tetragonal Zr2SrBaO6 in P4/mmm; vdW-DF-cx (remark: doubtful: it includes the strain energy of another functional's geometry); formation energy: -3.60 eV per atom
hexagonal ordered GaSe0.5S0.5 in P-6m2; LDA (remark: doubtful: it includes the strain energy of another functional's geometry); formation energy: -0.62 eV per atom
tetragonal Sc2O2Se in I4/mmm; AM05; formation energy: -3.00 eV per atom
monoclinic ordered Hf0.25Zr0.75Se2 in C2/c; PBEsol; formation energy: -1.21 eV per atom
orthorhombic ordered PtGe0.5Si0.5 in Pmc21; PBE; formation energy: -0.56 eV per atom
orthorhombic Ni5CoMn2 in Pmmm; PET-OMat-S (machine-learned potential); formation energy: -0.09 eV per atom
orthorhombic copper dioxide in Cmcm; MACE-MPA-0 (machine-learned potential) (remark: doubtful: it includes the strain energy of another functional's geometry); formation energy: -0.20 eV per atom
SnGe3O8 in C2; PBEsol; formation energy: -1.62 eV per atom
B1 carborundum; PBE; formation energy: 0.51 eV per atom [experiment: SiC (phase not stated): formation enthalpy = -65.3 kJ/mol, or -0.338 eV/atom (298 K)]
tetragonal ordered Zn0.25Cd0.75O in I4mm; r2SCAN+rVV10 (remark: doubtful: it includes the strain energy of another functional's geometry); formation energy: -1.02 eV per atom
rhombohedral SbInSe2Te in R3m; PBE (remark: doubtful: it includes the strain energy of another functional's geometry); formation energy: -0.27 eV per atom
Ca2CdSnF8 in P4mm; LDA (remark: doubtful: it includes the strain energy of another functional's geometry); formation energy: -3.09 eV per atom
Ag2SnWO6 in R-3; r2SCAN; formation energy: -1.50 eV per atom
trigonal ordered GaSe0.25S0.75 in P-3m1, P-3m1 order with 17% unlike pairs; PBE+D3(BJ); formation energy: -0.68 eV per atom
monoclinic Al8GaInP10 in Cm; PET-MAD-S 1.6 (machine-learned potential); formation energy: -0.67 eV per atom
monoclinic ordered Hf0.25Ti0.75O2 in P2/c, P2/c order with 25% unlike pairs; PBE (remark: doubtful: it includes the strain energy of another functional's geometry); formation energy: -3.16 eV per atom